First-principles data

compound	system	theory	remark	nearest Ta–N separation [angstrom]	average bond vector change in regions remote from the dopants [angstrom]
a free-standing (001) film of 6 cation layers cut from polar orthorhombic (Pca21) Hf0.5Zr0.5O2	polar axis c, Hf and Zr in alternate planes, 1×2 cell, with 2 × (OH⁻ added on the positive face and H⁺ added on the negative face), doped with 1 Ta for Hf and 1 N for O per 53 Å² cell, dopants in the middle layers	r²SCAN+rVV10	not checked against measurements	2.16	0.02